DFT results

O6Si2Sn (space group C222), C222 order with 67% unlike pairs
functional: DFT-PBEsol
volume per atom: 16.3 Å^3/atom